First-principles data

With rev-vdW-DF2, we obtain for an ordered monolayer of the carboxylic acid C19H38O2 (R-COOH → RCOO* + H*, R = octadecyl, H* on a surface anion) on bare Ga2O3(010) in its β phase (4.37 molecules per square nanometre, with 3 in the computational cell) (remark: this kind of calculation missed its lab check; such changes were mostly too negative) a Φ_coated − Φ_uncoated (step in E_vac at zero band bending) of -1.09 eV.

With RPBE, we obtain for a near-interface Ga dangling bond backed by three N, SiO2 on the polar faces of Al0.25Ga0.75N (0.6 Å into the Al0.25Ga0.75N from interface 1, the metal face, (0001), of Al0.25Ga0.75N against SiO2, total charge 0, reaction: Ga• + H2 → Ga-H + H) (remark: one path at one site in one model; not checked against measurements) a reaction energy at infinite separation of reactants and products of 1.52 eV.

Calculations on the reaction Cu* + Cl* + en(g) → Cu vacancy + CuCl(en)(g) (en = ethylenediamine) at a top Cu atom (originally bonded to 3 Cl) on (110) surface of CuCl (cell area 1.60 nm²) with r2SCAN+rVV10 (remark: not checked against measurements; the whole slab distorted, so it may not be the real surface) yield an overall reaction energy per atom removed of 0.81 eV.

With rev-vdW-DF2, we obtain for an ordered monolayer of the alkene C13H27N (Si-H* + R-CH=CH2 → Si-CH2CH2R*, R = 11-aminoundecyl) on Si(111) surface whose outermost atoms are each bonded to one terminal H (5.21 molecules per square nanometre, with 2 in the computational cell) (remark: this kind of calculation missed its lab check; such changes were mostly too negative) a Φ_coated − Φ_uncoated (step in E_vac at zero band bending) of -1.69 eV.

Calculations on a free-standing 1.91 nm thick (100) film of OsSi (Pm-3m) (13 atomic layers thick, Si-terminated top and bottom, current in the [011] direction at 300 K) with PBEsol + non-self-consistent spin-orbit coupling on rescaled r2SCAN geometries (remark: not checked against measurements; functionals differ widely on its moments; run without spin, though it may be magnetic) yield a ballistic conductance per unit width of 13.8 G₀/nm, a ballistic electrical conductance divided by cross-section area of 0.560 ×10¹⁵ S/m², a Sharvin conductance per unit area relative to the bulk value of 1.64 and a conductivity relative to bulk at the same constant relaxation time of 1.01.

With optB86b-vdW on r2SCAN geometries, we obtain for Cr on Si's site in Ni3Si (Pm-3m) (remark: not checked against measurements) a Cr impurity formation energy, referenced to bulk Cr and bulk Si of 2.12 eV.

Calculations on an N atom (bonded to 5 Ta at 2.06 to 2.21 Å; 2.4 Å from the defect's centre; 2.1 Å into the electrode from the electrode's outer plane) at interstitial O (3.4 Å into the electrode from the electrode's outer plane) in a stack of monoclinic HfO2(001) between TaN(001) electrodes with r2SCAN ΔSCF (remark: atoms' shifts narrowly missed their lab check; one small model of the interface; the stack has a lower, rebuilt form; includes a wider rearrangement of the stack) yield a N 1s BE (vs. E_F, calibrated to one measured line) of 397.52 eV and a shift in the nitrogen 1s binding energy from its average in the interior of the electrode in the structure without the defect of -0.19 eV.

With HSE06 on r2SCAN geometries, we obtain for an In atom (bonded to 6 O; 3.83 Å from the defect) at an O vacancy (charge +2; the missing O was bonded to 2 In and 1 Ga; nearest metals Ga at 2.3 Å, In at 2.5 Å, In at 2.5 Å, Ga at 2.6 Å and In at 2.9 Å) in amorphous In-Ga-O with In:Ga = 3:1 (remark: such values missed their lab check, which had only other elements; a learned potential made the glass) a ¹¹⁵In NMR quadrupolar coupling parameter C_Q of 79 MHz.

Calculations on a Hf atom (bonded to 4 Br, and to 2 O of the surface) of intact adsorbed HfBr4 on amorphous SiO2 with 2.1 OSiMe3 and 2.1 OH per nm² (coverage 0.69 per nm²) with r2SCAN ΔSCF on r2SCAN+rVV10 geometries (remark: its lab check passed, but had no case like this; one small patch, and a learned potential made the glass; the surface is metastable, as it has a lower form; its calibration, in a metal, may not carry over; less sure for a transition metal in a compound) yield a BE(Hf 4f7/2) relative to E_vac of the surface prior to adsorption (single-line experimental calibration) of 21.99 eV.

Calculations on a Zn atom (bonded to 4 O; 3.49 Å from the defect) at interstitial H (charge -1; as H on metal; nearest metals In at 1.8 Å, Ga at 1.9 Å, Zn at 2.5 Å, Zn at 3.2 Å and In at 3.3 Å) in amorphous InGaZnO_x (In/Ga/Zn molar ratio 2/1/3) with LAK on r2SCAN geometries (remark: such values missed their lab check; a learned potential made the glass; usually not the lowest form at this charge; includes a lasting rearrangement of the glass) yield a ⁶⁷Zn C_Q of -19.3 MHz.

Calculations on a S interstitial in Mo3Si (Pm-3n) (other low-energy S position, 1 Si + 4 Mo coordination, distance to nearest ideal Si site 1.33 Å) with DFT (r2SCAN) yield a minimum S-Si distance of 2.01 Å and a minimum S-Mo distance of 2.16 Å.

Calculations on a C substitutional on O in monoclinic ZrO2 (P21/c) (on O bonded to 3 Zr at 2.09 Å on average, magnetization 0 μB per cell at charge +6 and 1 μB per cell at charge +5) with hybrid DFT (HSE06) (remark: it has rearranged away from the named sites; one charge is never the lowest (negative U); an unsure charge correction; such energies were too low in their lab check) yield a vertical luminescence energy for conduction-band electron capture, initial defect charge +6 of 0.79 eV and a vertical optical ionization energy, electron to the conduction band, initial charge state +5 of 4.37 eV.

With PBEsol on rescaled r2SCAN geometries, we obtain for an excess nitrogen atom in a-Ru70Ta30 (in one cell, at the highest saddle of the easiest endless path, with nearby atoms Ru 1.97, Ru 2.00, Ru 2.01, Ru 2.09, Ta 2.13, Ta 2.59 Å away, without zero-point energy) (remark: not checked against measurements; for H in metallic glasses such barriers are mostly above the measured ones; a learned potential made the glass) an activation energy for permeation per atom relative to N2 gas of 0.51 eV.

With DFT (r2SCAN), we obtain for BAs (F-43m) with Se on 6.25% of the As sites (2.3×10²¹ cm⁻³) (periodic array of neutral dopants, at the undoped r2SCAN lattice, no spin-orbit coupling) (remark: not checked against measurements) a free electrons per dopant of 1.

With PW6B95-D3(BJ)//ωB97X-D3(BJ), we obtain for the ligand redistribution MoI4(g) + BCl3(g) → MoClI3(g) + BCl2I(g) (remark: not checked against measurements) a ΔH_TS (T = 298 K, triplet, step 2/2, rel. to separated reactants) of 34.1 kJ mol⁻¹.

Calculations on V_O containing one H in amorphous Ga_1Sn_2Zn_4O_x with HISS (remark: a learned potential made the glass; not checked against measurements; leaves out levels buried in the valence band; some of its traps are shallow in r2SCAN, and may ionise in a larger cell) yield an inter-site standard deviation of the occupied defect-state Kohn-Sham eigenvalue, charge -1 of 0.35 eV.

With r2SCAN+rVV10//rev-vdW-DF2, we obtain for the reaction CNH* → NH* + C* on Al-terminated D023-ZrAl3(110) (remark: not checked against measurements) a reaction energy for separately adsorbed reactants and products of -1.21 eV.

Calculations on interstitial Ni at the In core of the 90° Shockley partial in InP (F-43m) (Burgers vector 1/6⟨112⟩, line along ⟨110⟩, glide plane (111), core structure: glide set, with the double-period reconstruction, one defect per 16.7 Å of line) with dielectric-dependent r2SCAN hybrid on r2SCAN geometries (remark: the same calculation in r2SCAN missed its lab check in Si; the clean core has a lower form, which was corrected for; includes the potential of a charged line, which depends on the cell) yield a binding energy to the dislocation in charge state +1 (positive = attractive) of 1.08 eV.

Calculations on Be on Sc's site in Al3Sc (Pm-3m) (rich limits set by the pure elements or spontaneous vacancies, ignoring other compounds) with RPBE on r2SCAN geometries (remark: not checked against measurements) yield a solution energy of Be under Al-rich conditions, relative to bulk Be of 1.48 eV and a solution energy of Be under Sc-rich conditions, relative to bulk Be of 3.23 eV.

Calculations on a pair made of an In substitutional on Ga and a Cd substitutional on Ga in hexagonal GaN (charge +1, spin 1, about C1 symmetry, nucleus: N with 3 Ga at 1.94 to 1.96 Å and 1 Cd at 2.19 Å, with the most spin) with hybrid DFT (HSE06) yield a PAW-sphere p spin population of the atom of 0.307 electrons.

With dielectric-dependent range-separated hybrid r2SCAN, we obtain for 2% biaxially compressed free-standing ML 2H-WS2 containing one P_S defect a thermodynamically stable charge state with the Fermi level at mid-gap of -1 e, an upper end of the range of stable charges of 0.00 e and a most negative stable charge state of -1 e.

With harmonic transition-state theory on r2SCAN+rVV10//rev-vdW-DF2, we obtain for the loss of one H atom from adsorbed CHC(O)CHCO to the Rh(100) surface, leaving CC(O)CHCO* and H* (remark: the same calculation in rev-vdW-DF2 missed its lab check on barriers) a log10 k_f(200 °C) in s⁻¹ of 7.3, a log10 k_f(300 °C) in s⁻¹ of 8.5, a log10 k_f(400 °C) in s⁻¹ of 9.3 and a log10 of the site-normalized backward rate constant in s⁻¹ at unit coverages, 300 °C of 6.7.

With r2SCAN ΔSCF on HSE06 geometries, we obtain for a Hf atom (bonded to 7 O at 2.01 to 2.37 Å; 4.6 Å from the defect's centre; 0.3 Å into the amorphous HfO2 from the interface) at interstitial H (charge +1; 1.3 Å into the amorphous HfO2 from the interface) in a stack of amorphous HfO2 on an amorphous SiO2 substrate (remark: atoms' shifts narrowly missed their lab check; one small model of the interface; includes a wider rearrangement of the stack; the frozen core made Hf's shifts 21% too large in test molecules) a ΔE_B(Hf 4f) relative to the same atom in the defect-free system of 0.30 eV.

With ωB97M-V/SMD//B3LYP-D4 with no outer waters, we obtain for aqueous [Ti(C2O4)2(OH)(H2O)]⁻ (distorted octahedral, singlet, ligand bound by 4 carboxyl O; ligand, in any protonation state: oxalate) an intrinsic atomic orbital (IAO) charge of the Ti atom of 1.52 e, a mean intrinsic atomic orbital charge per oxalate ligand of -1.24 e, a q_IAO(OH ligand) of -0.26 e, a q_IAO(H2O ligand) of 0.22 e and a net atomic charge of the most positive H from IAO population analysis of 0.450 e.

Calculations on Mg on Al's site next to a vacancy of Al in wurtzite AlN (P63mc) (net spin 2 μB at charge +2 and 1 μB at charge +1, in a metastable form at charge +1) with DD-r2SCAN (remark: the same atoms are lower as another defect; one charge is never the lowest (negative U); such values missed their lab check) yield a vertical luminescence energy for conduction-band electron capture, initial defect charge +2 of 4.40 eV, a vertical optical ionization energy, electron to the conduction band, initial charge state +1 of 6.08 eV, a vertical optical emission energy, defect to valence band, charge +1 before capture of 0.56 eV and a vertical photoionisation energy for hole release from charge state +2 of 2.25 eV.

With RPBE ΔSCF on r2SCAN+rVV10 geometries, we obtain for an N atom (bonded to 2 C and Zr, and to Si of the surface; one of 2 alike) of intact adsorbed ZrCp(NMe2)3 on clean (010)-oriented NiSi surface (Pnma convention, b shorter than a and c) (adsorption density 0.44 nm⁻²) (remark: not checked against measurements; the thin slab distorts; the surface is metastable, as it has a lower form; partly dissociated, with a bond stretched by over 18%) a core-level N 1s binding-energy shift (relative to N bonded to 2 C and Zr in gaseous ZrCp(NMe2)3, a mean over 3 such atoms, after adding the adsorbate-free surface's work function) of 0.72 eV.

With r2SCAN ΔSCF on r2SCAN+rVV10 geometries, we obtain for a surface Cu atom (bonded to 8 Cu, and to C of the adsorbate; 0.1 Å above the adsorbate-free surface's top heavy atom) beside intact adsorbed hexafluoroacetylacetone (enol) on clean Cu(100) surface (adsorption density 0.99 nm⁻²) (remark: its lab check passed, but had no case like this) a Cu 2p3/2 binding energy (referenced to the Fermi level, calibrated to one measured line) of 932.76 eV, a Cu 2p3/2 binding energy shift relative to the substrate peak of -0.04 eV, an initial-state term of ΔE_B(Cu 2p3/2) relative to the substrate line of 0.11 eV and a core-hole screening contribution to the Cu 2p3/2 BE shift relative to the substrate signal of -0.15 eV.

With rev-vdW-DF2//r2SCAN+rVV10, we obtain for the etch step Cl2(g) → Cl (on 1 O) + Cl (on 3 Y) (Cl2 breaking its Cl-Cl bond) on bixbyite-structured Y2O3 (111) surface without adsorbates (in-plane cell area of 1.94 nm²) (remark: not checked against measurements) a ΔE of the same dissociation, separated reactants to lowest-energy product found, bonding not necessarily as in the equation of -2.42 eV.

Calculations on a neutral La atom interacting with a neutral Re atom in vacuum (lowest state identified, spin-unrestricted SCF) with scalar-relativistic r2SCAN yield a net number of unpaired spins at a separation of 2 Å of 2 and a net number of unpaired spins at a separation of 2.2 Å of 2.

With DFT (r2SCAN), we obtain for a pair made of a vacancy on the O sublattice and an Ag substitutional on Zn in wurtzite ZnO (μ_tot(q = +1) = 0 μB, μ_tot(q = 0) = 1 μB) (remark: one charge is never the lowest (negative U); this method missed its lab check) a transition level ε(+/0) measured from the VBM of 0.65 eV and a transition level ε(+/0) measured down from the CBM of 0.61 eV.

Calculations on the gas-phase protolysis Pt(CH3)3Cp + HI → Pt(CH3)3I + CpH with r2SCAN-D4//ωB97X-D3(BJ) (remark: the same calculation in ωB97M-V missed its lab check on activation energies) yield an activation enthalpy at 298 K relative to the separated reactants on the singlet surface of 44.2 kJ mol⁻¹.

Calculations on the reaction Mo((CH3)3CN)2(N(CH3)2)2* → Mo((CH3)3CN)2(CH3NCH2)(N(CH3)2)* + H* on Si-terminated tetragonal MoSi2(112) precovered with 4.8 Cl per nm² (A = 1.65 nm²) with r2SCAN+rVV10//rev-vdW-DF2 (remark: the same calculation in rev-vdW-DF2 missed its lab check on clean surfaces' barriers; the surface itself rearranges; the layer rearranges into a higher form than its reference, and a lower one may exist; it binds differently on the clean surface) yield a transition-state destabilisation relative to the clean surface, both energies referenced to the gas (positive = less stable) of 1.44 eV.